Computed values

Crystal, Symmetry, System, Theory, Remark, Result
GaSiO3, P-31m, "(11-20) surface, 9.4 Å film", DFT-PBEsol, -, ionization energy 7.42 eV
hexagonal ordered MoSSe0.5Te0.5, P-6m2, -, r2SCAN+D3(BJ), -, lattice constant a 3.285 Å; lattice constant c 26.00 Å
Fe6CoSi, P4/mmm, -, DFT-PBEsol, -, largest spin moment on one atom 2.431 μB
Mg3Y2Cu, R-3m, "Co substituting for Cu, 1 in 4", DFT-HSE06, doubtful: it includes the strain energy of another functional's geometry, substitution energy 1.66 eV
trigonal Nb6Mn3O11, P-3m1, "neutral oxygen vacancy (next to 4 Nb), 40 atoms per supercell", PBEsol+DMFT, not the ground state, largest lasting moment of a d shell in the paramagnet 4.813 μB; largest instantaneous moment of a d shell 4.833 μB
tetragonal ScFeSi, P4/nmm, "neutral scandium interstitial, 24 atoms per supercell", DFT-r2SCAN, -, largest shift of a host atom 0.311 Å
monoclinic Ta2CSe2, C2/m, -, DFT (LDA), -, density of states within about 0.4 eV of the Fermi level 0.225 states/eV per atom
tetragonal K2NaZnF6, I4/m, "rubidium incorporated on the potassium sublattice, 1 of 6 replaced", DFT (LDA), -, density of states within about 0.4 eV of the Fermi level 0.737 states/eV per atom
(11-20)-oriented trigonal RaCoO6At surface, P312, 10.4 Å thin film, PET-MAD-S 1.6 (machine-learned potential), -, surface energy 0.89 J/m2
tetragonal Sr2Pt3PdAl4, P-4m2, -, HSEsol, -, density of states within about 0.4 eV of the Fermi level 0.395 states/eV per atom
(100)-oriented orthorhombic KNi2Sb2P2 surface, Immm, 6.3 Å thin film, DFT (LDA), -, work function 4.09 eV
MgAuIn, P-62m, "neutral Au vacancy (next to 3 In and 6 Mg), 27-atom cell", DFT-r2SCAN, -, density of states within about 0.4 eV of the Fermi level 0.307 states/eV per atom
orthorhombic TiCoAl4, Amm2, "neutral aluminum antisite on the cobalt site, 36 atoms per supercell", DFT-PBEsol, -, density of states within about 0.4 eV of the Fermi level 0.532 states/eV per atom
La2PdZn, P21/m, "neutral La vacancy (next to 3 Pd and 4 Zn), 32-atom cell, from the pure elements", PET-OMat-S (machine-learned potential), -, formation energy 1.87 eV
V5MoFe2, I4/mmm, "Co substituting for Fe, 25% Co", AM05, -, density of states within about 0.4 eV of the Fermi level 0.977 states/eV per atom; spin polarisation near the Fermi level 6.17 %; net spin moment of the cell 0.798 μB; largest spin moment on one atom 0.470 μB
(11-20)-oriented rhombohedral Ag3Cu4 surface, R-3m, 4.1 Å thin film, DFT-r2SCAN, "doubtful: the k-mesh, or the interpolation on it, may be too coarse", work function 4.27 eV
CdHgTe2, -, "(001) film, about 12 Å thick (on the ordered crystal's own axes), with Se for the outermost Te", HSE12s, -, electron affinity 3.94 eV
orthorhombic AuAg, Pmma, -, SevenNet-l3i5 (machine-learned potential), -, volume 18.1 Å³/atom
orthorhombic YSc4AlN6, Pmmm, "indium incorporated on the scandium sublattice (site 1 of 2), 1 of 8 replaced", DFT-r2SCAN, -, substitution energy 4.49 eV
Au2Ag8InSn, P-1, -, DFT-PBEsol, -, mean distance from Sn to its 12 nearest neighbours 2.929 Å
Mg3Zr4, I4/mmm, "(101) surface, 9.1 Å film", HSEsol, doubtful: it includes the strain energy of another functional's geometry, surface energy 1.66 J/m2
(110)-oriented cubic Ra2LaOsO6 surface, Fm-3m, 9.1 Å thin film, DFT-r2SCAN, not the ground state, density of states within about 0.2 eV of the Fermi level 0.210 states/eV per atom; spin polarisation near the Fermi level 50.66 %; largest spin moment on one atom 1.392 μB
tetragonal ordered Mg0.375Cd0.375Zn0.25S, P-4, "neutral zinc vacancy (site 1 of 2), 32 atoms per supercell", MS2, "doubtful: the cell, or its vacuum, may be too small for this result", theoretical widest gap near the Fermi level 1.954 eV; theoretical gap between filled and empty levels 0.052 eV
(100)-oriented orthorhombic SrAs surface, Immm, 9.1 Å thin film, rev-vdW-DF2, doubtful: it includes the strain energy of another functional's geometry, surface energy 0.76 J/m2
Y3RhPd2InSn2, Amm2, "(110) surface, 3.6 Å film", AM05, doubtful, density of states within about 0.2 eV of the Fermi level 0.727 states/eV per atom
Ta2Nb2TiC5, R3m, "V substituting for Nb (site 2 of 2), 1 in 8", SG4, doubtful: it includes the strain energy of another functional's geometry, substitution energy 0.64 eV
tetragonal LiCu2TaS4, P-42m, -, DFT-HSE06, doubtful, hole mass (harmonic mean over directions) 0.889 m_e
tetragonal PtNi4CuAl6, P4mm, "neutral nickel vacancy (site 1 of 4), 24 atoms per supercell", vdW-DF2, -, density of states within about 0.4 eV of the Fermi level 0.350 states/eV per atom
(10-10)-oriented hexagonal Ti2FeAl3 surface, P6_3/mmc, 13.1 Å thin film, DFT (LDA), doubtful: it includes the strain energy of another functional's geometry, surface energy 1.99 J/m2
monoclinic As2O3, C2, "2D sheet, 3L", rVV10, -, hole mass (harmonic mean over directions) 1.341 m_e
rhombohedral LaYO3, R-3, -, SCAN, doubtful: it includes the strain energy of another functional's geometry, formation energy -3.84 eV/atom
trigonal TaFeTe2, P3m1, "2D sheet, 3L", PBEsol+SOC, -, net magnetic moment 0.19 μB/atom